Calculated properties

r²SCAN gives Hg2Zn2Se3Te [No. 5] a highest zone-centre vibration of the computed cell of 210.2 cm⁻¹.
HSE06 gives CsBrF2 [C2/m] a highest zone-centre vibration of the computed cell of 473.2 cm⁻¹.
r²SCAN predicts that MnS [I-4m2] has a highest zone-centre vibration of the computed cell of 297.1 cm⁻¹ and a largest spin moment on one atom of 4.267 μB. As measured, MnS (α, Fm-3m) has an ordered moment of 5 μB (for Mn, 4.2 K).
HSE06 predicts that Al2SbBi [P-4m2] has a highest zone-centre vibration of the computed cell of 333.4 cm⁻¹.
rigid-ion Morse (force field) gives ZrO2 [C2/m] a highest zone-centre vibration of the computed cell of 997.5 cm⁻¹.
r²SCAN gives Na5LiCl3Br3 [No. 1] a highest zone-centre vibration of the computed cell of 317.9 cm⁻¹ and an energy of mixing from Li2ClBr and Na2ClBr in the P-4m2 structure of 3.084 meV/atom.
r²SCAN gives RbKTl2S2 [Pm] a highest zone-centre vibration of the computed cell of 222.0 cm⁻¹ and an energy of mixing from RbTlS and KTlS in the P3m1 structure of 0.832 meV/atom.
SevenNet-l3i5 (machine-learned potential) gives monoclinic Ba2BiSbO6 a highest zone-centre vibration of the computed cell of 663.5 cm⁻¹ and an energy of mixing from BaBiO3 and BaSbO3 in the P-1 structure of -117.4 meV/atom.
r²SCAN predicts that Re4S4TeSe3 [No. 160] has a highest zone-centre vibration of the computed cell of 466.5 cm⁻¹ and an energy of mixing from ReSTe and ReSSe in the F-43m structure of 9.036 meV/atom.
r²SCAN predicts that MgCd2HgO4 [No. 65] has a highest zone-centre vibration of the computed cell of 484.4 cm⁻¹.
HSE06 gives Ag2Zn2AlGaTe6 [No. 1] a highest zone-centre vibration of the computed cell of 328.9 cm⁻¹ and an energy of mixing from AgZnGaTe3 and AgZnAlTe3 in the Cm structure of 0.180 meV/atom.
PBEsol predicts that NaLa2TaS6 [No. 14] has a highest zone-centre vibration of the computed cell of 380.8 cm⁻¹.
SevenNet-l3i5 (machine-learned potential) predicts that CaCrOSe [No. 31] (remark: doubtful: it relaxed to a cell whose proportions differ from the given one's by over 8%) has a highest zone-centre vibration of the computed cell of 419.9 cm⁻¹.
LDA predicts that PbSe [No. 139] has a highest zone-centre vibration of the computed cell of 135.9 cm⁻¹.
r2SCAN+D3(BJ) predicts that RaAlInBr6 [R3] has a highest zone-centre vibration of the computed cell of 378.5 cm⁻¹ and an energy of mixing from RaIn2Br6 and RaAl2Br6 in the R3 structure of -12.18 meV/atom.
r²SCAN predicts that Cs2NaLiSe2 [No. 115] has a highest zone-centre vibration of the computed cell of 278.4 cm⁻¹.